Simulation summary

O₅V₂ (Cc), neutral He interstitial defect, 28-atom host supercell, V-rich regime by HSE06 (remark: doubtful: it includes the strain energy of another functional's geometry) → ΔEf 0.06 eV
PoBiBr (P3m1) by rVV10 → hole effective mass (harmonic mean over directions) 0.485 m_0, GH 13.84 GPa, Young's modulus (Voigt–Reuss–Hill average) 35.71 GPa, c11 53.05 GPa, c12 16.91 GPa
AlCr₃Mn₂S₈ (R3̄m), neutral vacant Mn site, supercell of 28 atoms by vdW-DF-cx (remark: doubtful: the moment doesn't fit the electron count, so bands are partly filled on this k-mesh) → M_tot per cell 2.655 Bohr magnetons, largest local spin magnetic moment μ_spin 4.121 Bohr magnetons
AuIrTi (C2/m) by PBEsol → volume per atom 15.5 Å3/atom
CdHgS2 (I-42d) by PBEsol → theoretical smallest direct gap 0.211 eV
VCr4Al (P4/mmm) by SevenNet-l3i5 (machine-learned potential) → softest optical mode frequency at q = 0 (negative if unstable) 103.9 cm⁻¹
Sb2Se3 (P21/m), (010) surface, 6.0 Å film by HSE06 → surface energy 0.28 J m⁻²
pyrite-type PbO2 (Pa-3), Zn substituting for Pb, 25% Zn by HSE06 → theoretical max. energy gap near EF 0.625 eV, theoretical energy separation between the highest filled and lowest empty states 0.000 eV, M_tot per cell 2.074 Bohr magnetons, largest local spin magnetic moment μ_spin 0.366 Bohr magnetons [lab value: undoped PbO2 (β, P42/mnm): optical gap = 1.7 eV]
La2Sc (R32), (10-10) surface, 3.6 Å film by HSE12s+SOC → electronic DOS in a window of about ±0.2 eV centered on the Fermi energy 1.871 states/eV per atom
(110)-oriented CrMo₄Ta₃ surface (P4/mmm), 11.1-Å-thick slab by PBEsol → electronic DOS in a window of about ±0.2 eV centered on the Fermi energy 0.762 states/eV per atom
Ge₅TeY₈ (I4̄), substitutional Ni on the Ge site (site 1 of 2), sublattice concentration 1/10 by SCAN → electronic DOS in a window of about ±0.4 eV centered on the Fermi energy 0.570 states/eV per atom
cubic perovskite FeO₃Sr (Pm3̄m), substitutional In on the Fe site, sublattice concentration 1/7 by LDA (remark: doubtful: it includes the strain energy of another functional's geometry) → substitution energy E_sub 1.41 eV